[r2SCAN] low-density amorphous InGaZnO4 (5.24 g/cm³), Zn atom (bonded to 3 O; to 4 O without the defect; 2.60 Å from the defect) at an O vacancy holding one H (charge +1; as H on metal; the missing O was bonded to 2 Ga and 2 Zn; nearest metals Ga at 1.8 Å, Ga at 1.9 Å, Zn at 2.6 Å, Zn at 3.3 Å and Zn at 3.6 Å) (remark: such values missed their lab check; a learned potential made the glass): ⁶⁷Zn NMR quadrupolar coupling parameter C_Q = 55.5 MHz, quadrupolar asymmetry = 0.37